AuCuIn2Te4 (I-42m, no. 121) by HSE06 => formation enthalpy -0.38 eV atom⁻¹
Na2TeBr4I2 (C2/m, no. 12) by HSE06 => theoretical lowest direct band-gap energy E_dir 2.681 eV
SrCdSi (P6_3/mmc, no. 194) by HSE06 => G_VRH 35.75 GPa, modulus of elasticity (Hill average) 85.05 GPa, elastic tensor component C11 122.2 GPa, elastic tensor component C12 30.39 GPa, elastic tensor component C13 21.22 GPa, elastic tensor component C33 54.30 GPa
Te2Se (Cmcm) by LDA => average DOS within approximately ±0.2 eV of the Fermi level 0.654 states/eV per atom